Calculated properties

Within hybrid DFT (HSE06), the Ca–Mg complex (Ca_Al–Mg_Al) in α-alumina (charge -1, spin 1/2, about C1 symmetry, nucleus: Ca with 6 O at 2.08 to 2.33 Å, part of the defect, 2.12 Å from the atom with the most spin) is found to have a ⁴³Ca quadrupolar coupling constant CQ of -4.93 MHz, a quadrupolar asymmetry parameter ηQ of 0.42, a net unpaired spin inside the atomic Voronoi polyhedron of 0.018 electrons, an integrated s spin density inside the atomic PAW sphere of 0.004 electrons, a p-orbital spin population in the atom's PAW sphere of 0.007 electrons and a d-orbital spin population in the atom's PAW sphere of 0.010 electrons.